r²SCAN+rVV10 run on Cu2O2(SeO4) [C2] finished: formation energy per atom = -0.53 eV per atom